According to PBE+D3(BJ), a rock salt rubidium hydride(110) slab (12.6 Å film) has an electron affinity χ of 0.86 eV.
At the DFT (LDA) level, a titanium monoselenide(100) slab in Pnma (9.6 Å film) (remark: doubtful: the cells may differ in a second way, such as a distortion that only some of them made, so their differences needn't come from the stated change) shows a mean density of states in a window of roughly ±0.2 eV centred on E_F of 0.805 states/eV per atom.